Compound; Symmetry; Functional; Bulk modulus K [GPa]
ordered Cs0.5K1.5Te; P-4m2, No. 115; PET-MAD-S 1.6 (machine-learned potential); 13
Rh2PtSn; P4/mmm, No. 123; GGA-PBEsol; 233